GaCo3 (space group P6_3/mmc), (0001) facet by DFT (r2SCAN) → work function 4.9 eV
ZnHf (space group Pm-3m), (211) facet by DFT (r2SCAN) → work function 3.9 eV